DFT results

Task: estimate the HSE12s result for Sc5TiW2Zn4 (space group I4mm) (remark: doubtful: the cell and its end members may not have kept one structure).
Answer: E_mix (ref. Ti3WZn2 and Sc3WZn2, both P4/mmm) -21.83 meV per atom